ordered MnS0.5Se0.5 (P3m1)
functional: PBE
remark: not the ground state; doubtful
density of states within about 0.2 eV of the Fermi level: 0.363 states/eV per atom
spin polarisation near the Fermi level: -37.42 %